compound  symmetry  case  method  remark  result
Ge(001)-(2×1):Cl surface, apart from the reacting sites  -  reaction Si2H6(g) → SiH3* + SiH3* (dissociative adsorption) at the two atoms of one dimer (bare Ge and bare Ge), periodic surface cell, 2.56 nm²  r2SCAN+rVV10  the saddle may be that of another motion  distance between Si and Ge at the transition state, the shorter of two bonds the reaction forms 3.14 angstrom; distance between Si and Ge at the transition state, the longer of two bonds the reaction forms 3.52 angstrom; d(Si–Si) at the TS (bond cleaved) 2.40 angstrom; lower bound on the TS imaginary frequency 43 cm-1
an N vacancy near the interface of Si3N4 on Si(111)  -  4.2 Å into the amorphous Si3N4 from interface 2, at a site bonded to 3 Si  HISS  one site in one model; includes a wider rearrangement of the stack; not converged with the cell's size; the same calculation in HSE06 missed its lab check  +1/0 CTL with respect to the VBM of Si 0.94 eV
InGaZnO4 (amorphous)  -  H atom (of a hydroxyl; nearest O at 0.973 and 2.37 Å; its O has Ga at 2.08 Å (which has 5 O), Zn at 2.11 Å (4 O), In at 2.19 Å (5 O)) at an O vacancy holding two H (charge +2; as one H on metal and a hydroxyl; the missing O was bonded to 2 In and 1 Ga; nearest metals Ga at 1.8 Å, In at 2.1 Å, In at 3.0 Å, Ga at 3.7 Å and Ga at 3.7 Å)  r2SCAN  such values missed their lab check, which had only other elements; a learned potential made the glass  NQCC C_Q for ²H 0.278 MHz; asymmetry η_Q of the quadrupole coupling tensor 0.05
gallium nitride  -  Al_i, optimal growth conditions for doping, Al at -1.96 eV on a chemical-potential scale where the pure element is 0  r2SCAN with HSE06 band edges  a lower state may be missing; not checked against measurements  E_f(q = +2, E_F = E_VBM) 3.08 eV; E_f(q = +1, E_F = E_VBM) 5.37 eV
clean Ru(0001)  -  MoCl5 adsorbed, simulation cell cross-section 1.01 nm²  r2SCAN+rVV10  -  shortest adsorbate–surface Mo–Ru distance (Mo of the adsorbate, Ru of the surface) 2.47 angstrom; shortest adsorbate–surface Cl–Ru distance (Cl of the adsorbate, Ru of the surface) 2.39 angstrom; maximum Mo-Cl bond elongation upon adsorption 16 %; Bader charge of the adsorbate -1.02 e
the second transition state in the aqueous cleavage of the Si-O bond of Si(CH=CH2)(OH)2-OSiH3 (a cluster model of a low-k film or a silane's monolayer) by HF  -  3 further explicit waters, etchant at 1 mol/L, associative path; at this point: H transfer  B3LYP-D4/C-PCM  -  distance between the central Si and the leaving O 1.862 angstrom; imaginary frequency magnitude 532 cm-1
bare Ru(0001) surface relative to amorphous SiO2 with 4.1 OH nm⁻²  -  initial uptake of tricarbonyl(trimethylenemethane)ruthenium after the inhibitor butanal (100 Pa; a layer with a one-molecule gap in each cell wherever it stays), gas-phase precursor at a pressure of 10 Pa  transition-state theory on rev-vdW-DF2//r2SCAN+rVV10 (no better than guessing on published processes)  this method missed its lab check on sticking probabilities; first steps on ideal surfaces, not a film's selectivity; one patch of a glass that a learned potential made; the reference surface relaxed to a lower form; the slab has a lower form; this approach missed its lab check on selectivity; uptake on Ru(0001) is rough  log10 of the uptake rate ratio of Ru(0001) to SiO2 at 150 °C 4.4
Ti substituting for Si at the coincidence interface of C54 TiSi2(001) with bcc Ta(110)  -  substituting on the most open Si site, one antisite atom per 1.18 nm², matched at 6:15 surface cells, rotated by 10.7°, Ta strained by 1.6% and 0.2%, with a the shortest axis and c the longest  r2SCAN  not checked against measurements; an idealized interface, with no sites tried inside the Ta  segregation energy relative to a substitutional site in bulk TiSi2 (negative = favorable segregation) -0.53 eV
amorphous Ga-Zn oxide (Ga:Zn = 2:1)  -  O atom (neighbours Ga at 1.83 Å (which has 3 O), Ga at 1.86 Å (4 O), Zn at 2.07 Å (4 O); 2.69 Å from the defect) at an O vacancy (charge +1; the missing O was bonded to 3 Ga; nearest metals Ga at 1.6 Å, Ga at 1.9 Å, Ga at 2.2 Å, Zn at 3.4 Å and Ga at 3.5 Å)  r2SCAN  not checked against measurements; a learned potential made the glass; this form is never the stable one in HSE06  A_iso(¹⁷O) -43.1 MHz; ¹⁷O HFC tensor principal value of least magnitude -27.3 MHz; ¹⁷O hyperfine coupling A_yy (intermediate-magnitude principal value) -28.0 MHz; largest-magnitude principal component of the oxygen-17 hyperfine interaction -74.1 MHz
Zn (single atom) / free-standing pristine 1L 1T-HfSe2  -  relaxed adsorbed position, 48 atoms per periodic cell of the sheet  r2SCAN+rVV10  -  highest occupied molecular orbital (HOMO) energy with respect to the vacuum on the atom's side of the sheet -5.78 eV; LUMO energy relative to the vacuum level on the atom's side -4.97 eV
HI on am-SiO2 with a surface OH concentration of 4.1×10¹⁴ cm⁻²  -  not dissociated, surface concentration 0.69E14 cm-2  r2SCAN+rVV10  one small patch, and a learned potential made the glass; the surface is metastable, as it has a lower form  sum of the net atomic Bader charges over the adsorbate 0.03 e; E_vac(after adsorption) − E_vac(before adsorption) 0.04 eV
P21/c-phase Hf0.25Zr0.75O2 with an uncompensated oxygen-vacancy concentration of 3.12% of oxygen sites  -  zero stress, one Zr24Hf8O62 special quasirandom structure (SQS)  r2SCAN+rVV10  -  effective CN of Hf 6.8; mean bond distance of Hf to its bonded neighbours 2.130 angstrom; effective CN of Zr 6.5; mean bond distance of Zr to its bonded neighbours 2.139 angstrom; effective CN of O 3.4; mean bond distance of O to its bonded neighbours 2.137 angstrom
amorphous SiO2 with one OH group to six Si (modelled as Si36O75H6)  -  one Ne atom, at one cell's lowest site, centred 3.01 Å from the nearest atom of the undisturbed glass, closest contact Ne to H 3.01 Å, at rest  r2SCAN+rVV10  the glass is a bond-switching model  net charge on the Ne atom by Bader partitioning -0.01 e; maximum displacement magnitude among the glass matrix atoms 0.01 angstrom; strain energy of the glass network 0.00 eV
gallium-doped wurtzite Al0.75Sc0.25N (8.33% of cation sites)  -  zero stress, single Al32Sc12Ga4N48 SQS, lowest-energy unconstrained switching path found, 48 f.u. reversed  r2SCAN  not checked against measurements  energy barrier for polarization reversal 72.9 meV per formula unit
gaseous SnH2Et⁺  -  singlet, cation of: ethyldihydridotin  ωB97X-D3(BJ)  -  Hirshfeld charge on Sn 0.89 e; Hirshfeld charge on each terminal H atom bonded to the central Sn -0.01 e; ethyl ligand charge (Hirshfeld) 0.13 e
gaseous Ti(OEt)  -  name: ethoxotitanium  B2GP-PLYP-D3(BJ)//ωB97X-D3(BJ)  not checked against measurements  negative-ion vertical detachment energy 0.77 eV
ordered In0.125Al0.875N  Cm  C_Al, ordered alloy, Wyckoff position 4b, coordinated by 4 N at an average distance of 1.89 Å  HSE06  this method missed its lab check  maximum stable charge state 1 e; lower end of the stable charge-state range -1 e
2H-tungsten disulfide  P63/mmc  V_S–V_W pair, 2H polytype, at the measured lattice, charge 0, atom: S with 2 W at 2.35 to 2.37 Å and 1 S at 3.04 Å, 2.5 Å from the defect  PBEsol ΔSCF on r2SCAN geometries  such values missed their lab check, which had only other elements  S 2p core-level shift (CLS) referenced to the ideal bulk crystal -1.14 eV
the gas-phase protolysis GeCl4 + CH3OH → GeCl3OCH3 + HCl  -  -  transition-state theory with Eckart tunneling on PW6B95-D3(BJ)//ωB97X-D3(BJ)  the same calculation in ωB97M-V missed its lab check on rates  log₁₀ of the second-order rate constant (cm³ molecule⁻¹ s⁻¹) in the infinite-pressure limit at 100 °C -24.3; log₁₀ of the second-order rate constant (cm³ molecule⁻¹ s⁻¹) in the infinite-pressure limit at 200 °C -22.1; log₁₀ of the second-order rate constant (cm³ molecule⁻¹ s⁻¹) in the infinite-pressure limit at 300 °C -20.7; log₁₀ of the second-order rate constant (cm³ molecule⁻¹ s⁻¹) in the infinite-pressure limit at 400 °C -19.6
decomposition of adsorbed Mo(HF)(NH) to adsorbed Mo(NH) and HF over the Mo/N-terminated (001) surface of β-Mo2N  -  -  r2SCAN+rVV10//rev-vdW-DF2  the same calculation in rev-vdW-DF2 missed its lab check  activation energy from the adsorbed reactant 0.41 eV
the gas-phase reaction Ir(Me-amd)(CO)2 → Ir(Me-amd)(CO) + CO  -  Me-amd: N,N'-dimethylacetamidinato  r2SCAN-D4//PBE0-D3(BJ)  not checked against measurements  bond-breaking enthalpy at 298 K 302.2 kJ/mol
niobium  -  Si_Nb  PBEsol  this method missed its lab check  relaxation volume -5.4 Å^3
β-silicon nitride  -  C_N–P_Si pair, charge +1, spin 1/2, on the N site with 3 Si at a mean 1.73 Å, about Cs symmetry, nucleus: Si with 4 N at 1.73 to 1.75 Å, 3.4 Å from the atom with the most spin, mean of 2 alike  HSE06  -  atomic spin population (Voronoi partitioning) 0.000 electrons
bcc Mo Σ3 (111)[1-10] symmetric tilt grain boundary containing Cu solute  -  solute coverage of one atom per 0.69 nm²  r2SCAN  only its sign was checked against measurements  solute-induced change in the work of separation per solute atom in the Rice-Wang model, solute staying where cleavage leaves it (negative = embrittling) -0.14 eV; ΔW_sep per unit area, no solute redistribution after cleavage -0.03 J/m²